Computed values

## amorphous In-Ga-O with In:Ga = 1:2, H atom (of a hydroxyl; nearest O at 0.976 and 2.05 Å; its O has In at 2.11 Å (which has 6 O), In at 2.24 Å (5 O)) at interstitial H (charge -1; as a hydroxyl; nearest metals In at 2.6 Å, In at 2.7 Å, Ga at 2.9 Å, Ga at 3.0 Å and Ga at 3.2 Å)
HSE06 on r2SCAN geometries results
remark: such values missed their lab check, which had only other elements; a learned potential made the glass; metals trap two of the electrons, and in HSE06 such forms are almost never as stable as charge +1; includes a lasting rearrangement of the glass
NQCC C_Q for ²H: 0.262 MHz
η (EFG): 0.07

## α-quartz SiO2, As-for-Si substitution, net spin 1 μB at charge 0 and 0 μB at charge -1
DD-r2SCAN + one-dimensional multiphonon theory with HSE06 coupling results
remark: one charge is never the lowest (negative U); such values missed their lab check badly, and real capture can be far faster
electron capture cross section by direct multiphonon emission at 300 K for the defect in charge state 0: 1.1e-20 cm²

## solution-phase Si–Br scission by H3PO4 (halogen-etched silicon model cluster Si(SiH3)3–Br, water as solvent), 3 further explicit waters, etchant at 1 mol/L, associative path
ωB97M-V/SMD//B3LYP-D4 results
remark: this method missed its lab check
reactant-complex free energy at 25 °C, referenced to the free reactants: 24.1 kJ mol⁻¹
activation free energy from the separated reactants to the first transition state (Si–O bond formation) at 25 °C: 26.4 kJ mol⁻¹
ΔGIM relative to the sum of the isolated reactants (adduct intermediate, T = 25 °C): 16.5 kJ mol⁻¹
ΔGPC relative to isolated reactants (T = 25 °C): -2.2 kJ mol⁻¹

## amorphous In-Ga oxide (In:Ga = 1:1), Ga atom (bonded to 6 O; 3.43 Å from the defect) at interstitial H (charge -1; as H on metal; nearest metals In at 1.8 Å, Ga at 2.1 Å, In at 2.3 Å, Ga at 3.3 Å and In at 3.4 Å)
HSE06 on r2SCAN geometries results
remark: such values missed their lab check; a learned potential made the glass; usually not the lowest form at this charge
C_Q (e²qQ/h) of ⁷¹Ga: 18.5 MHz

## bixbyite In2O3, complex formed by a C-for-O substitution and an O vacancy, charge +1, spin 1/2, about C1 symmetry, nucleus: In with 5 O at 2.18 to 2.26 Å and 1 C at 2.21 Å, 2.21 Å from the atom with the most spin
HSE results
remark: this charge is never the stable one; the isotropic part lacks core polarization
¹¹⁵In isotropic hyperfine constant: -75.8 MHz
axial component of the ¹¹⁵In hyperfine tensor, (A∥ − a_iso)/2: 7.81 MHz

## hydroxylated monoclinic ZrO2(-111), with 4.5 bridging OH per nm², carrying the product of O-H* + MoO2Cl2 → O-MoO2Cl* + HCl, reaction MoO2Cl* + H2 → MoHOCl(OH)*, 1.33 nm² cell
r2SCAN+rVV10 results
remark: the precursor's own reaction is doubtful
dTS(H–O) of the bond formed in the reaction: 1.23 angstrom
dTS(Mo–H) of the bond formed in the reaction: 1.90 angstrom
interatomic H–H distance at the TS for a bond that breaks: 1.02 angstrom
lower bound on the saddle-point imaginary frequency: 1418 cm⁻¹

## chlorine-passivated germanium (110) surface, reaction GeH4(g) + Cl* → GeH3* + HCl(g) (exchange with a surface group; the two bonds swap partners) at a surface Ge atom, 1.36 nm² cell
RPBE//r2SCAN+rVV10 results
remark: not checked against measurements; a state may be no true minimum; includes the strain of a crowded layer
energy change from separated reactants to products still adsorbed on the surface: 3.01 eV

## the gas-phase protolysis WOCl4 + CH3OH → WO(CH3O)Cl3 + HCl
PBE0-D3(BJ)//ωB97X-D3(BJ) results
remark: the same calculation in ωB97M-V missed its lab check on activation energies
activation enthalpy at 298 K relative to the separated reactants on the singlet surface: -7.7 kJ mol⁻¹